First-principles data

[r²SCAN+rVV10] SrTlSCl in No. 160: lattice parameter a = 4.251 Å, c = 23.21 Å
[DFT-r2SCAN] (001)-oriented MgS2 surface in No. 205, 12.1 Å thick film: valence band maximum below the vacuum level = 5.82 eV
[DFT-r2SCAN] (100)-oriented Ag2AuVS4 surface in No. 121, 8.3 Å thick film: surface energy = 0.26 J/m²
[DFT-PBEsol] (11-20)-oriented CoPd2Ni surface in No. 160, 6.6 Å thick film: vacuum work function = 4.64 eV